Calculated properties

Formula & Symmetry & Functional & Result & observed \\
\hline
La2Ni2Se5 & P42/m & r2SCAN+rVV10 & crystal density 6.06 g/cc; ΔE vs. competing phases 140 meV per atom; cohesive energy (E_coh) 4.86 eV/atom & - \\
CaPd₅C₃ & P1 & DFT (r2SCAN) & crystal density 7.97 g/cc; ΔE vs. competing phases 72 meV per atom; cohesive energy (E_coh) 5.23 eV/atom; N(EF) 0.73 per eV per atom & - \\
LaIrS₃ & Pnma & DFT (r2SCAN) & crystal density 7.21 g/cc; ΔE vs. competing phases 11 meV per atom; cohesive energy (E_coh) 5.48 eV/atom & - \\
ZrTa₅C₂ & C2/m & DFT (r2SCAN) & crystal density 13.62 g/cc; ΔE vs. competing phases 47 meV per atom; cohesive energy (E_coh) 8.08 eV/atom; N(EF) 0.58 per eV per atom & - \\
Zn2Ni2O3(O2) & P63/mmc & r2SCAN+U & crystal density 6.31 g/cc; ΔE vs. competing phases 167 meV per atom & - \\
K₄Mg₂OsTaO₆F₆ & P4/nmm & r2SCAN+rVV10 & crystal density 5.30 g/cc; ΔE vs. competing phases 12 meV per atom; cohesive energy (E_coh) 5.26 eV/atom; N(EF) 0.00 per eV per atom & - \\
SrLa₃SbSe₄ & P4/mmm & DFT (r2SCAN) & crystal density 5.41 g/cc; ΔE vs. competing phases 313 meV per atom; cohesive energy (E_coh) 4.78 eV/atom; N(EF) 0.15 per eV per atom & - \\
MoSi₂ & Fddd & DFT (r2SCAN) & crystal density 6.33 g/cc; cohesive energy (E_coh) 5.37 eV/atom; N(EF) 0.106 per eV per atom & MoSi2 (C11_b, I4/mmm): density = 6.31 g/cm³ \\